Task: estimate the r2SCAN+rVV10//rev-vdW-DF2 result for the reaction MoHCp(CO)3* + O* → MoH(cyclo[CCHCHCHCH])(CO)3* + OH* on Mo(110) precovered with 11.4 O per nm² (1.75 nm² cell) (remark: the same calculation in rev-vdW-DF2 missed its lab check on clean surfaces' barriers; a bond is so stretched that an adsorbate may be little more than its pieces; it may split as it lands; the layer rearranges into a lower form than its reference; the layer has a lower arrangement that the search missed; the barrier may be far too high, as the path may not begin at the reactant's lowest pose; the layer rearranges into a higher form than its reference, and a lower one may exist).
Answer: transition-state energy relative to the separately adsorbed reactants 2.55 eV

Task: estimate the PBE0-D3(BJ)/SMD//B3LYP-D4 result for the aqueous-phase reaction SiF3-Si(SiH3)2GeH3 + HF2⁻ (Si–Si cleavage, SiGe cluster model) (3 further explicit waters, etchant at 1 mol/L, associative path) (remark: this method missed its lab check).
Answer: ΔG‡ at 25 °C (maximum rise in G from the reactants or any prior minimum) 34.5 kJ/mol and common logarithm of the transition-state theory (TST) rate per bond per second in 1 molar etchant at 25 °C 6.7

Q: What does RPBE//r2SCAN+rVV10 give for a neutral C atom on As's site in clean InAs(111)B-2×2 (1.92 nm² cell) (remark: r2SCAN+rVV10 missed its lab check)?
A: The energy of the substituent replacing an adatom relative to layer 5 (negative if favourable) is -0.08 eV, the segregation energy E(adatom-bearing top-layer site) − E(atomic layer 5) is -0.05 eV, the ΔE(5 → 1, threefold site) for segregation between atomic layers (negative if favourable) is 0.34 eV and the energy of segregation to atomic layer 3 from atomic layer 5 (negative values favor segregation) is -0.27 eV.

Task: estimate the HSE06 on r2SCAN geometries result for an O atom (bonded to 3 Ga; 1.65 Å from the defect) at interstitial H (charge -1; as a hydroxyl; nearest metals Ga at 2.3 Å, Ga at 2.5 Å, Ga at 2.6 Å, Zn at 2.7 Å and Ga at 2.9 Å) in non-crystalline Ga-Zn oxide of metal composition Ga:Zn = 5:1 (remark: such values missed their lab check; a learned potential made the glass; metals trap two of the electrons).
Answer: ¹⁷O QCC (C_Q) 4.16 MHz

Q: What does ωB97M-V/C-PCM//B3LYP-D4 give for the aqueous reaction H2O2 + GeF2(OH)(OSiH3) → GeF2(OH)(OOH) + SiH3(OH) (undissociated molecules at 1 mol/L in pure water, no explicit solvent) (remark: checked against only a few measurements)?
A: The reaction Gibbs energy ΔrG at 25 °C is 27.0 kJ/mol.

Task: estimate the r2SCAN + one-dimensional multiphonon theory with HSE06 coupling result for a N-on-B antisite defect in boron nitride (No. 216) (net spin 1 μB at charge -1 and 0 μB at charge -2, in a metastable form at charge -2) (remark: depends on where the coupling is taken; such values missed their lab check badly, and real capture can be far faster).
Answer: direct MPE electron capture cross section at room temperature (initial charge -1) 4.2e-20 cm²

Task: estimate the r2SCAN+rVV10//rev-vdW-DF2 result for scission of surface-bound Ni(CO)4 into surface-bound Ni(CO)3 and CO on the Al/Ni termination of NiAl(110) (remark: this method puts whole depositions too far uphill).
Answer: ΔE of reaction with adsorbates at infinite separation -0.44 eV

Task: estimate the LAK on r2SCAN geometries result for an O atom (bonded to 1 Ga and 2 Zn; 3.50 Å from the defect) at an O vacancy (charge 0; the missing O was bonded to 2 Ga and 1 Zn; nearest metals Ga at 1.5 Å, Ga at 1.6 Å, Zn at 1.9 Å, Ga at 3.5 Å and Zn at 3.5 Å) in amorphous In-Ga-Zn oxide (In:Ga:Zn = 1:3:2) (remark: such values missed their lab check; a learned potential made the glass).
Answer: ¹⁷O QCC (C_Q) 3.93 MHz

Task: estimate the binary-encounter-Bethe (BEB) theory on G0W0 levels//ωB97X-D3(BJ) result for gaseous Cu(OH)(dmap) (name: (1-dimethylamino-2-propoxo)(hydroxo)copper) (remark: not checked against measurements).
Answer: total EI cross section (70 eV) 22.0 Å², total EI cross section (100 eV) 22.5 Å², total EI cross section (200 eV) 19.4 Å², total EI cross section (500 eV) 12.3 Å² and total EI cross section (1000 eV) 7.73 Å²

Q: What does harmonic transition-state theory on RPBE//rev-vdW-DF2 give for SiI2* → SiI* + I* on Si-terminated TaSi2(10-12) with 15.7 Si/nm² preadsorbed (1.53 nm² cell) (remark: the barrier may be too high, as the path starts above the reactants' lowest state; counts from the reactant's rearranged layer; the top may be too high, as its layer is in a higher form than the reactant's; the layer is metastable)?
A: The common logarithm of the reaction probability per molecule striking the surface from the gas at 300 °C is 0.0.

Task: estimate the r2SCAN-D4//ωB97X-D3(BJ) result for the gas-phase abstraction Rh(EtCp)(CO)2 + CH3 → Rh(cyclo[C(CH2CH2)CHCHCHCH])(CO)2 + CH4 (remark: the same calculation in ωB97M-V missed its lab check on activation energies).
Answer: activation enthalpy at 298 K relative to the separated reactants on the doublet surface 39.5 kJ/mol

Q: What does LAK on r2SCAN geometries give for an H atom (neighbours Ga at 1.62 Å (which has 3 O), Zn at 1.90 Å (3 O); nearest O at 2.66 and 2.79 Å) at an O vacancy holding two H (charge 0; as two H on metals; the missing O was bonded to 1 In and 3 Zn; nearest metals Zn at 1.8 Å, In at 1.9 Å, Zn at 2.0 Å, Zn at 3.2 Å and Zn at 3.2 Å) in amorphous InGaZnO4 of low density (4.75 g/cm³) (remark: such values missed their lab check, which had only other elements; a learned potential made the glass; includes a lasting rearrangement of the glass)?
A: The ²H quadrupole coupling constant C_Q is 0.081 MHz and the electric-field-gradient (EFG) asymmetry η is 0.06.